First-principles data

| Compound | Symmetry | Method | Remark | Result |
|---|---|---|---|---|
| Fr2NaAsBr6 | Fm-3m | PET-MAD-S 1.6+D3(BJ) (machine-learned potential) | - | longitudinal speed of sound in a polycrystal 2.842 km/s; transverse speed of sound in a polycrystal 1.587 km/s; elastic Debye temperature 163.6 K |
| Al3BAs2P2 | Cm | GAM | - | longitudinal speed of sound in a polycrystal 7.067 km/s; transverse speed of sound in a polycrystal 4.259 km/s; elastic Debye temperature 520.6 K |
| Zr$_{3}$SnO$_{8}$ | P$\bar{4}$3m | r2SCAN meta-GGA | - | longitudinal speed of sound in a polycrystal 6.806 km/s; transverse speed of sound in a polycrystal 2.826 km/s; elastic Debye temperature 424.7 K |
| TiRuRhIn | F$\bar{4}$3m | SevenNet-0 (machine-learned potential) | - | longitudinal speed of sound in a polycrystal 4.639 km/s; transverse speed of sound in a polycrystal 1.293 km/s; elastic Debye temperature 175.0 K |
| InGaAl8As8Sb2 | C2 | PET-OMAD-S (machine-learned potential) | - | longitudinal speed of sound in a polycrystal 4.968 km/s; transverse speed of sound in a polycrystal 2.753 km/s; elastic Debye temperature 314.4 K |
| CrFe2Rh3 | Cmmm | DFT (PBEsol) | doubtful | longitudinal speed of sound in a polycrystal 6.008 km/s; transverse speed of sound in a polycrystal 3.410 km/s; elastic Debye temperature 485.7 K |
| Pd3Tl2SeS | R3m | DFT (PBEsol) | - | longitudinal speed of sound in a polycrystal 3.061 km/s; transverse speed of sound in a polycrystal 1.378 km/s; elastic Debye temperature 171.1 K |
| Ta6Ag3Au | Amm2 | DFT (PBEsol) | doubtful: it relaxed to a cell whose proportions differ from the given one's by over 8% | longitudinal speed of sound in a polycrystal 4.302 km/s; transverse speed of sound in a polycrystal 2.167 km/s; elastic Debye temperature 280.4 K |
| Ti$_{2}$VO$_{6}$ | Pnnm | DFT (PBEsol) | - | longitudinal speed of sound in a polycrystal 7.731 km/s; transverse speed of sound in a polycrystal 4.194 km/s; elastic Debye temperature 634.1 K |
| ordered Rb$_{0.5}$Li$_{0.5}$HBrCl | C2 | DFT (PBEsol) | - | longitudinal speed of sound in a polycrystal 2.701 km/s; transverse speed of sound in a polycrystal 1.458 km/s; elastic Debye temperature 166.7 K |
| GaAl4PAs4 | Cm | DFT (PBEsol) | - | longitudinal speed of sound in a polycrystal 5.856 km/s; transverse speed of sound in a polycrystal 3.312 km/s; elastic Debye temperature 389.6 K |
| double perovskite NaBa$_{2}$O$_{6}$I | - | DFT-LDA | - | longitudinal speed of sound in a polycrystal 5.284 km/s; transverse speed of sound in a polycrystal 3.022 km/s; elastic Debye temperature 416.8 K |
| ZrAuGa | F$\bar{4}$3m | N12 | - | longitudinal speed of sound in a polycrystal 4.397 km/s; transverse speed of sound in a polycrystal 2.231 km/s; elastic Debye temperature 273.8 K |
| Cs$_{2}$NaYCl$_{6}$ | Fm$\bar{3}$m | DFT (PBEsol) | - | longitudinal speed of sound in a polycrystal 3.350 km/s; transverse speed of sound in a polycrystal 1.885 km/s; elastic Debye temperature 200.6 K |
| ordered Mg$_{0.5}$Hg$_{0.25}$Zn$_{0.25}$Se$_{0.5}$S$_{0.5}$ | C2 | DFT (PBEsol) | - | longitudinal speed of sound in a polycrystal 4.211 km/s; transverse speed of sound in a polycrystal 2.010 km/s; elastic Debye temperature 233.4 K |
| TaNbRh6Co6Al2 | Imm2 | DFT (PBEsol) | - | longitudinal speed of sound in a polycrystal 6.034 km/s; transverse speed of sound in a polycrystal 3.081 km/s; elastic Debye temperature 440.7 K |
| PdNiF2 | R-3m | DFT (PBEsol) | - | longitudinal speed of sound in a polycrystal 3.352 km/s; transverse speed of sound in a polycrystal 1.617 km/s; elastic Debye temperature 233.7 K |
| KBaHgSb | F$\bar{4}$3m | PET-OMat-S (machine-learned potential) | - | longitudinal speed of sound in a polycrystal 2.691 km/s; transverse speed of sound in a polycrystal 1.605 km/s; elastic Debye temperature 158.8 K |
| SnSi$_{7}$GeC | Cm | MACE-MPA-0 (machine-learned potential) | - | longitudinal speed of sound in a polycrystal 5.862 km/s; transverse speed of sound in a polycrystal 3.191 km/s; elastic Debye temperature 392.3 K |
| ordered Mg$_{0.5}$Hg$_{0.25}$Zn$_{0.25}$Se$_{0.25}$S$_{0.75}$ | Cm | DFT (PBEsol) | - | longitudinal speed of sound in a polycrystal 4.428 km/s; transverse speed of sound in a polycrystal 2.111 km/s; elastic Debye temperature 248.2 K |
| GaAl4InP3Sb3 | Pm | DFT (PBEsol) | - | longitudinal speed of sound in a polycrystal 5.166 km/s; transverse speed of sound in a polycrystal 2.889 km/s; elastic Debye temperature 326.5 K; hole mass (harmonic mean over directions) 0.251 m_e |
| Y$_{5}$LuRu$_{4}$Ni$_{2}$ | I4/mmm | DFT (PBEsol) | - | longitudinal speed of sound in a polycrystal 4.639 km/s; transverse speed of sound in a polycrystal 2.442 km/s; elastic Debye temperature 307.0 K |
| Fe4Co3PtNi2 | Amm2 | DFT (PBEsol) | - | longitudinal speed of sound in a polycrystal 5.584 km/s; transverse speed of sound in a polycrystal 2.968 km/s; elastic Debye temperature 440.7 K |
| ordered LiHf$_{0.25}$Ti$_{0.75}$RhPb | P$\bar{4}$3m | DFT (PBEsol) | - | longitudinal speed of sound in a polycrystal 4.382 km/s; transverse speed of sound in a polycrystal 2.231 km/s; elastic Debye temperature 295.2 K |
| Mn$_{2}$Fe$_{5}$ | P$\bar{1}$ | DFT (PBEsol) | - | longitudinal speed of sound in a polycrystal 6.714 km/s; transverse speed of sound in a polycrystal 3.557 km/s; elastic Debye temperature 536.6 K |
| InAl$_{5}$Sb$_{5}$As | Pm | PET-MAD-S 1.6 (machine-learned potential) | - | longitudinal speed of sound in a polycrystal 4.431 km/s; transverse speed of sound in a polycrystal 2.441 km/s; elastic Debye temperature 262.8 K |
| Y$_{5}$Rh$_{2}$O$_{12}$ | C2/m | DFT (PBEsol) | - | longitudinal speed of sound in a polycrystal 6.625 km/s; transverse speed of sound in a polycrystal 3.447 km/s; elastic Debye temperature 490.2 K |
| V2MoFe | Pmma | r2SCAN meta-GGA | doubtful | longitudinal speed of sound in a polycrystal 6.015 km/s; transverse speed of sound in a polycrystal 3.280 km/s; elastic Debye temperature 458.0 K |
| ZrAgZn2 | Fm-3m | PET-OMat-S (machine-learned potential) | - | longitudinal speed of sound in a polycrystal 4.381 km/s; transverse speed of sound in a polycrystal 2.211 km/s; elastic Debye temperature 286.8 K |
| IrCoRhAl$_{4}$ | Amm2 | HSE06 hybrid DFT | - | longitudinal speed of sound in a polycrystal 6.144 km/s; transverse speed of sound in a polycrystal 3.312 km/s; elastic Debye temperature 456.8 K |
| Ta4ReWMn2 | Pmm2 | DFT (PBEsol) | - | longitudinal speed of sound in a polycrystal 5.074 km/s; transverse speed of sound in a polycrystal 2.679 km/s; elastic Debye temperature 360.4 K |
| inverse perovskite Ba3PbO | Pm-3m | MACE-MPA-0 (machine-learned potential) | - | longitudinal speed of sound in a polycrystal 3.145 km/s; transverse speed of sound in a polycrystal 1.804 km/s; elastic Debye temperature 184.4 K |